Calculated properties

rubidium magnesium bismuth antimonide (Rb2Mg2BiSb) [P4mm, No. 99]
functional: rev-vdW-DF2
formation enthalpy: -0.57 eV atom⁻¹

cesium mercury palladium fluoride (Cs2HgPdF6) [Fm-3m, No. 225], transition: Néel
functional: r2SCAN linear response
Néel temperature in the mean-field approximation (linear response): 117 K
Curie-Weiss temperature from linear response: -265 K

CoBrCl [Cc, No. 9]
functional: r2SCAN
largest site-resolved magnetic moment: 2.44 μB
μ0M: 0.00 T
energy of the lowest non-ferromagnetic order relative to the ferromagnetic state: -34 meV per magnetic atom

intermetallic ZrNiAl [P-62m, No. 189]
functional: r2SCAN
density ρ: 6.18 g cm⁻³
decomposition energy (negative if stable): -63 meV/atom
cohesive energy (E_coh): 5.32 eV atom⁻¹
density of states at the Fermi level: 0.34 per eV per atom

intermetallic KZnBi [P63/mmc, No. 194]
functional: r2SCAN+rVV10
incompressibility: 25 GPa

double perovskite La2MgIrO6
functional: r2SCAN
density ρ: 7.88 g cm⁻³
decomposition energy (negative if stable): -17 meV/atom
cohesive energy (E_coh): 6.15 eV atom⁻¹

CaMn2Sn2 [I4/mmm]
functional: r2SCAN
calculated band gap: 0.00 eV

magnesium aluminum chromium oxide (MgAlCrO4) [P-4m2, No. 115]
functional: r2SCANh
magnetic moment: 0.00 μB per atom